compound	symmetry	method	remark	result	expt.
Mn₃FeGe₂	Amm2	r²SCAN	-	magnetic moment per atom 0.0 μB per atom	-
V(110)/HfO₂(210) (polar orthorhombic hafnia type) interface	-	r2SCAN+rVV10 with HSE06 band edges	-	electron Schottky barrier 1.67 eV	-
La₂SiO₅(100) with a ZnSiO₃(110) overlayer	-	r2SCAN+rVV10 with HSE06 band edges	-	hole barrier from ZnSiO₃ into La₂SiO₅ -0.847 eV; electron barrier from La₂SiO₅ into ZnSiO₃ -1.54 eV	-
film of TiN on GaAs(001)	-	r2SCAN with HSE06 band edges	this method failed a lab check: a barrier's change between two contacts on one III–V crystal; this method failed a lab check: a barrier's change between two nitrides or other such compounds on Si or Ge	electron Schottky barrier 0.954 eV; hole Schottky barrier 0.272 eV	TiN on GaAs: Schottky barrier for electrons 0.83 eV (n-type)
P42/n Hf3Ge(100) on Cm AlGa3N4(010) [wurtzite (11-20)]	-	r2SCAN+rVV10 with HSE06 band edges	this method failed a lab check: a barrier's change between two metals on one substrate	electron Schottky barrier 1.43 eV; hole Schottky barrier 2.30 eV	-
GaAs(110) with a K₂SO₄(100) overlayer	-	r2SCAN+rVV10 with HSE06 band edges	-	hole barrier from K₂SO₄ into GaAs -3.08 eV; electron barrier from GaAs into K₂SO₄ 3.19 eV	-
film of NiSb₂(010) on Cu₂SiSe₃(010)	-	r2SCAN+rVV10	-	shortest nearest-neighbor distance across the interface 2.52 Å; interface dipole barrier -0.339 eV	-
film of TaC(100) on Zr(10-11)	-	r2SCAN+rVV10	-	interface separation energy 3.79 J/m²; shortest nearest-neighbor distance across the interface 2.26 Å; ΔΦ (TaC relative to Zr) -0.193 eV	-